When a surface O atom (bonded to 4 La; 3.1 Å below the adsorbate-free surface's top heavy atom) beside intact adsorbed HCOOH on (0001)-oriented hexagonal La2O3 with a hydroxylated surface carrying 10.0 OH sites per nm² (adsorbed at a surface density of 0.83 × 10¹⁴ per cm²) is calculated with PBEsol ΔSCF on r²SCAN+rVV10 geometries (remark: its lab check passed, but had no case like this; one of several forms of this termination; the surface is metastable, as it has a lower form; the substrate's O line converged slowly; at best metastable, as a reacted form is lower; a bond of the surface opens; a little less sure, as it converged slowly), the O 1s CLS relative to the substrate component is -0.29 eV.
When an O atom (bonded to 3 Hf at 1.98 to 2.20 Å; 2.4 Å from the defect's centre; 2.6 Å into the amorphous HfO2 from the interface) at an O dangling bond (backed by three Hf) (charge -1; 1.5 Å into the amorphous HfO2 from the interface) in a stack of a-HfO2 on monolayer MoS2 is calculated with r²SCAN ΔSCF on HSE06+D3(BJ) geometries (remark: atoms' shifts narrowly missed their lab check; one small model of the interface), the EB − ⟨EB⟩ for O 1s (average taken inside the amorphous HfO2 without the defect) is -0.65 eV.
When an O atom (of a hydroxyl; neighbours Ga at 1.83 Å (which has 4 O), Ga at 2.06 Å (5 O); H at 0.973 Å; 0.97 Å from the defect) at interstitial H (charge +1; as a hydroxyl; nearest metals Ga at 2.4 Å, Zn at 2.6 Å, Ga at 2.6 Å, Zn at 3.1 Å and Ga at 3.1 Å) in a-Ga-Zn-O (cation ratio Ga:Zn = 5:1) is calculated with r²SCAN ΔSCF (remark: a learned potential made the glass; includes a lasting rearrangement of the glass; without the cell's charged background, about 0.2 eV higher per unit of positive charge), the O 1s core-level binding energy shift relative to the O average in the defect-free film is 1.44 eV.
When an O atom (of a hydroxyl; neighbours In at 2.12 Å (which has 6 O), In at 2.25 Å (5 O), In at 2.61 Å (6 O); H at 0.978 Å; 0.98 Å from the defect) at an O vacancy holding two H (charge +2; as one H on metal and a hydroxyl; the missing O was bonded to 1 In and 2 Ga; nearest metals Ga at 1.9 Å, Ga at 2.2 Å, In at 2.8 Å, In at 3.4 Å and In at 3.5 Å) in amorphous indium gallium zinc oxide with an atomic ratio of In:Ga:Zn = 3:1:1 is calculated with HSE06 ΔSCF on r²SCAN geometries (remark: a learned potential made the glass; without the cell's charged background, about 0.2 eV higher per unit of positive charge), the O 1s core-level binding energy shift relative to the O average in the defect-free film is 1.28 eV.
We ran HSE06 ΔSCF on r²SCAN geometries on the Sn_Hf-Cu_i complex in baddeleyite-type hafnia (charge +1, atom: O with 1 Cu at 1.99 Å, 3 Hf at 2.20 to 2.40 Å and 1 Sn at 2.21 Å, 2.0 Å from the defect) (remark: such values missed their lab check) and found that its O 1s core-level shift relative to the same site in the perfect crystal is 0.59 eV and its O 1s core-level shift with respect to the site-averaged pristine bulk value is 0.85 eV.
We ran HSE06 ΔSCF on r²SCAN+rVV10 geometries on an O atom (in CH3O3S; bonded to S, and to Sn of the surface) of the adsorbed product of the step OH* + MeSO3H → O3SMe* + H2O on hydroxylated rutile SnO2(110) with terminal OH groups at 4.7 per nm² and bridging OH groups at 4.7 per nm² (adsorbed at a surface density of 0.78 × 10¹⁴ per cm²) (remark: not checked against measurements; the product may have lower forms) and found that its O 1s binding energy minus that of O bonded to S in gaseous CH3SO3H is -1.06 eV.
When an O atom (neighbours In at 2.08 Å (which has 6 O), In at 2.12 Å (5 O), In at 2.14 Å (5 O)) in a-In-Zn-O (cation ratio In:Zn = 2:1) (pristine structure from quench run 4) is calculated with LAK ΔSCF on r²SCAN geometries (remark: not checked against measurements; a learned potential made the glass), the O 1s core-level binding energy shift relative to the O average in the defect-free film is -0.63 eV.
We ran r²SCAN ΔSCF on HSE06 geometries on an O atom (bonded to 1 Si at 1.72 Å and 2 Al at 1.87 to 1.96 Å; 2.3 Å from the defect's centre; 0.9 Å into the amorphous Al2O3 from the interface at the Si face (0001) of 4H-SiC) at an O vacancy (charge 0; 2.9 Å into the amorphous Al2O3 from the interface at the Si face (0001) of 4H-SiC) in a stack of Al2O3 on 4H-SiC(0001) (remark: atoms' shifts narrowly missed their lab check; one small model of the interface) and found that its change in the same atom's O 1s binding energy on introducing the defect is 0.11 eV.
We ran r²SCAN ΔSCF on an O atom (neighbours Ga at 1.92 Å (which has 4 O), In at 2.10 Å (6 O), In at 2.13 Å (5 O); 2.61 Å from the defect) at interstitial H (charge -1; as H on metal; nearest metals Ga at 1.6 Å, In at 2.9 Å, In at 3.1 Å, Zn at 3.2 Å and In at 3.3 Å) in amorphous indium gallium zinc oxide with an atomic ratio of In:Ga:Zn = 10:1:1 (remark: not checked against measurements; a learned potential made the glass; the structure isn't a minimum in HSE06; usually not the lowest form at this charge; without the cell's charged background, about 0.2 eV higher per unit of positive charge) and found that its O 1s core-level binding energy shift relative to the O average in the defect-free film is -0.09 eV.
When an O atom (bonded to H and O, and to Zr of the surface; donating an H bond to O) of intact adsorbed H2O2 on bare monoclinic ZrO2(-111) (coverage 0.75 per nm²) is calculated with r²SCAN ΔSCF on r²SCAN+rVV10 geometries (remark: not checked against measurements; at best metastable, as a reacted form is lower; less sure, as electrons probably drifted into a level that the hole pulls down), the O 1s core-level shift with respect to O bound to H and another O in gaseous H2O2 is -2.38 eV and the screening part of the O 1s BE shift vs. the O with H and O neighbors in gaseous H2O2 is -2.70 eV.
We ran r²SCAN ΔSCF on an O atom (neighbours Ga at 1.79 Å (which has 4 O), In at 2.11 Å (5 O), In at 2.14 Å (6 O); 3.22 Å from the defect) at an O vacancy with one H 2.5 Å away (charge -1; as H on metal; the missing O was bonded to 2 Ga and 1 Zn; the metals nearest to the vacant site are Ga at 1.4 Å, Zn at 1.6 Å, Ga at 2.9 Å, Ga at 3.4 Å and Zn at 3.4 Å) in amorphous indium gallium zinc oxide with an atomic ratio of In:Ga:Zn = 2:3:1 (remark: not checked against measurements; a learned potential made the glass; metals trap two of the electrons, and in HSE06 such forms are almost never as stable as charge +1; without the cell's charged background, about 0.2 eV higher per unit of positive charge) and found that its O 1s core-level binding energy shift relative to the O average in the defect-free film is -0.11 eV.
We ran r²SCAN ΔSCF on r²SCAN+rVV10 geometries on an O atom (in C5H7O2; bonded to C, and to Ir of the surface; O-C 1.26 Å, O-surface Ir 2.16 Å) of the adsorbed product of the step Cu(acac)2 → Cu(acac)* + acac* on clean Ir(111) (adsorbed at a surface density of 0.98 × 10¹⁴ per cm²) (remark: not checked against measurements; the product may have lower forms) and found that its EB(O 1s) + Φ(adsorbate-free surface) − EB(O 1s of O bonded to 2 H in gas-phase H2O) is -3.30 eV, its oxygen 1s chemical shift (initial-state part, relative to oxygen bonded to 2 H in H2O vapour, after adding the work function of the surface without adsorbates) is 1.84 eV and its final-state (FS) term of the O 1s CLS (ref. O bound to 2 H in H2O gas, adsorbate-free surface WF added) is -5.14 eV.
When an O atom (bonded to 4 Al at 1.84 to 2.08 Å; 2.5 Å from the defect's centre; 4.4 Å into the amorphous Al2O3 from the electrode's outer plane) at an O vacancy (3.7 Å into the amorphous Al2O3 from the electrode's outer plane) in a stack of amorphous Al2O3 film with Mo(110) top and bottom electrodes and 6.2 × 10¹⁴ cm⁻² of extra oxygen is calculated with PBEsol ΔSCF on r²SCAN geometries (remark: atoms' shifts narrowly missed their lab check; one small model of the interface; the stack has a lower, rebuilt form; the shift's zero is unsure by a few tenths of an eV), the O 1s core-level shift relative to the mean binding energy 3 to 5.5 Å from the metal in defect-free amorphous Al2O3 is 1.16 eV, the O 1s ΔBE, initial-state part (ref. mean line 3–5.5 Å from the metal in defect-free a-Al2O3) is 1.40 eV and the O 1s ΔBE, final-state part (ref. mean line 3–5.5 Å from the metal in defect-free a-Al2O3) is -0.24 eV.
When an O atom (neighbours In at 2.16 Å (which has 5 O), In at 2.21 Å (6 O), In at 2.22 Å (6 O), In at 2.31 Å (5 O)) in a-In-Ga-O (cation ratio In:Ga = 2:1) (pristine structure from quench run 3) is calculated with HSE06 ΔSCF on r²SCAN geometries (remark: not checked against measurements; a learned potential made the glass), the O 1s core-level binding energy shift relative to the O average in the defect-free film is -0.06 eV.
When the B_Be-H_i complex in wurtzite beryllia [P63mc, hexagonal] (charge 0, atom: O with 1 B at 1.52 Å and 3 Be at 1.67 to 1.73 Å, 1.5 Å from the defect) is calculated with HSE06 ΔSCF on r²SCAN geometries (remark: such values missed their lab check), the O 1s binding energy shift with respect to the pristine bulk is 0.78 eV.
When an O atom (bonded to 1 Ga at 1.85 Å and 2 Al at 1.85 to 1.89 Å; 2.9 Å from the defect's centre; 0.9 Å into the amorphous Al2O3 from the interface at the Ga face (0001) of Al0.25Ga0.75N) at an N vacancy with added F (charge +2; 1.4 Å into the Al0.25Ga0.75N from the interface at the Ga face (0001) of Al0.25Ga0.75N) in a stack of Al2O3 on (0001)-oriented Al0.25Ga0.75N is calculated with r²SCAN ΔSCF on HSE06 geometries (remark: atoms' shifts narrowly missed their lab check; one small model of the interface; the glass has partly ordered), the EB − ⟨EB⟩ for O 1s (average taken inside the amorphous Al2O3 without the defect) is 1.27 eV.